Calculated properties

CMo3N3Zr (P3m1, no. 156) by r2SCAN+SOC -> density of states within about 0.2 eV of the Fermi level 0.369 states/eV per atom